| Formula | Space group | Theory | Result |
|---|---|---|---|
| Zn2CaNa2Se4 | C2/m | r²SCAN+rVV10 | nearest neighbours (Zn–Se) 2.38 Å; nearest neighbours (Ca–Se) 2.89 Å; nearest neighbours (Na–Se) 2.98 Å |
| Cu3CeRb2F12 | Cm | r²SCAN shifted to the HSE06 gap | onset of direct absorption at 1 per μm 3.20 eV; calculated onset above band gap 0.02 eV; onset of direct absorption at 10 per μm 3.31 eV; direct absorption at 589 nm 0.00 per μm; efficiency of an ideal solar cell 0.5 μm thick by direct absorption 2.8 % |